| crystal | symmetry | system | theory | remark | result |
|---|---|---|---|---|---|
| H-terminated Si(111) with one H per top-layer Si atom | - | etch step Cl2(g) → Cl (on a further Si) + Cl (on a further Si), with the surface's Si-Si and Si-Si parted, and Si-H formed (the first reaction of Cl2 near the Si-Si back bond of (*Si)2SiCl2; once the site has reacted with 1 HCl), lateral cell area of 1.15 nm² | HSE06-D3(BJ)//r2SCAN+rVV10 | not checked against measurements | binding energy of the reactant on the surface before reaction (negative if bound) -0.27 eV; reaction energy with the separated reactants as the zero of energy -0.97 eV |
| elementary step Si2H6* → SiH3SiH2* + H* on the Si termination of tetragonal WSi2(112) at 12.9 nm⁻² O precoverage | - | simulation cell of 1.24 nm² in the surface plane | RPBE//rev-vdW-DF2 | not checked against measurements; the surface itself rearranges; may include a further rebuilding of the surface | ΔEr (each adsorbed species calculated separately) -0.12 eV |
| Si0.5Ge0.5(100)-(2×1), with one H on each dimer atom | - | C atom (in C4H12NSi; bonded to 2 H, N and C; one of 2 alike) of the adsorbed product of the step Si-H* + SiH2(NEt2)2 → Si-SiH2(NEt2)* + HNEt2, coverage 0.82 per nm² | r2SCAN on r2SCAN+rVV10 geometries | one random arrangement of the alloy; the product may have lower forms | ground-state Bader charge of C 0.43 e; final-state partial charge on C from Bader analysis, including the charge of the core hole -0.69 e; increase in the adsorbate's Bader electron population with the core hole (an overestimate of the charge transfer) 0.40 |
| β-Si3N4 | P63/m | interstitial Ta, net spin 0 μB at charge -1 and 1 μB at charge -2, in a metastable form at charge -1 | HSE | one charge is never the lowest (negative U); a lower electronic state was found; the same atoms are lower as another defect | total mass-weighted distortion ΔQ (-1/-2) 1.18 amu^½ Å; peak atomic displacement for the -1/-2 charge-state pair 0.07 Å |
| fluorine substituting for oxygen in amorphous indium zinc oxide with In:Zn = 2:1 | - | O site originally coordinated by two Zn at 1.96 and 2.04 Å and two In at 2.13 and 2.20 Å | r²SCAN | a learned potential made the glass; not checked against measurements; one site in one model | Fermi level, counted upwards from the conduction band minimum, at which the ion takes two electrons and parts into a neutral O vacancy and a distant ion (charge +1) 0.94 eV |
| interstitial sulfur just below the copper (100) surface | - | 1.7 S atoms/nm², lowest-energy site 2.15–4.3 Å below the surface | rev-vdW-DF2 | - | maximum host-atom displacement Δr_max 0.55 Å; host-lattice strain energy 2.42 eV |
| InAl3P4 | P-43m | Mo_In defect, ordered alloy | r2SCAN with HSE06 band edges | a further charge may be stable | most positive thermodynamically stable charge state 1 e; lowest stable charge state q -1 e |
| BN | F-43m | vacancy of N next to interstitial H, charge +1, spin 1/2, about C3v symmetry, nucleus: N with 4 B at 1.54 to 1.56 Å, 2.21 Å from the atom with the most spin, mean of 3 alike | HSE | - | isotropic ¹⁴N hfcc 4.17 MHz; dipolar hyperfine coupling T of ¹⁴N (A∥ = A_iso + 2T) 0.96 MHz; integrated spin magnetization in the atom's Voronoi volume 0.012 electrons; atomic s spin population ρs (PAW sphere) 0.001 electrons; p-orbital spin population in the atom's PAW sphere 0.007 electrons |
| SiGe (space group F-43m) doped with 7.3×10²⁰ cm⁻³ Be occupying 3.12% of the Ge sublattice | - | ordered-alloy model without spin-orbit coupling, periodic arrangement of neutral dopant atoms, undoped bulk r2SCAN cell dimensions | LAK on r2SCAN geometries | the same calculation in HSE06 missed its lab check | free-hole optical mass m_opt 0.370 m_e; unscreened Drude plasma energy 2.34 eV |
| dissociation of adsorbed H2O2 into adsorbed OOH and H on Mo(110) at an EtCp precoverage of 2.3 nm⁻² | - | simulation cell of 1.75 nm² in the surface plane | RPBE//rev-vdW-DF2 | any barrier to entering the layer is left out; only an estimate, as no saddle converged | transition-state level on the energy profile, with the gas-phase reactant as zero 0.40 eV |
| hydroxylated monoclinic (-111) HfO2 with surface densities of 2.3 × 10¹⁴ cm⁻² terminal OH, 2.3 × 10¹⁴ cm⁻² bridging OH and 2.3 × 10¹⁴ cm⁻² H2O | - | O atom (bonded to C, and to Hf of the surface; accepting an H bond from O) of intact adsorbed acetylacetone (enol), adsorbed at an areal density of 0.76/nm² | HSE06 ΔSCF on r2SCAN+rVV10 geometries | not checked against measurements; at best metastable, as a reacted form is lower | O 1s binding energy shift relative to O bonded to C in gas-phase acetylacetone 0.21 eV |
| AlN | - | (S_N + V_Al) complex, net magnetization 2 μB (q = 0), 1 μB (q = -1), metastable geometry for q = -1 | HSE | - | acceptor ionization energy (-/0) 2.04 eV; (-/0) charge transition level below the CBM 3.55 eV |